First-principles data

half-Heusler ZrIrAs [F-43m] by r2SCAN with spin-orbit coupling → split-off energy of the valence edge in r2SCAN 0.672 eV, spin splitting at the valence edge in r2SCAN 2 meV, spin splitting at the conduction edge in r2SCAN 0.000 meV, Rashba coefficient of the conduction edge in r2SCAN 0.00 eV Å, valley splitting of the valence edge in r2SCAN 0.000 meV